DFT results

With PET-OMat-S (machine-learned potential), we obtain for Mn3Co in #139 (remark: without LO-TO splitting) an ω_max(Γ) of 260 cm^-1.
Calculations on Sc2Ni2Zn in #71 with PET-OMat-S (machine-learned potential) (remark: without LO-TO splitting) yield an ω_max(Γ) of 268 cm^-1.
Calculations on MnAl6Si2 in P-62m with HISS (remark: without LO-TO splitting) yield an ω_max(Γ) of 371 cm^-1.
Calculations on Ti4CoCu3 in #25 with PET-OMat-S (machine-learned potential) (remark: without LO-TO splitting) yield an ω_max(Γ) of 312 cm^-1.